Calculated properties

Formula; Symmetry; System; Functional; Remark; MFP at the 50% point of the phonon thermal conductivity accumulation function [nm]
ZnInGaO₄; R3m, no. 160; Cr-for-Zn substitution (CrZn), 300 K, relaxation time approx., ordered approximant, 1e20 defects/cc, each with charge +2 and 2 unpaired e⁻, excl. free-carrier scattering; HSE06 (partly with r2SCAN force constants) + T-matrix and Boltzmann transport; "the same calculation in r2SCAN missed its lab check on dopants that give free carriers; the defect's scattering is probably a little low; leaves out scattering by the defect's spin or reorientation; the real, disordered material conducts heat much less well"; 190